{"formula": "PtPd", "sg": "P-6m2", "xc": "PBEsol+DMFT", "largest screened d-shell local moment in the paramagnetic phase [Bohr magnetons]": 0.113, "maximum instantaneous local moment of a d shell [Bohr magnetons]": 0.751, "mass enhancement m*/m": 1.112}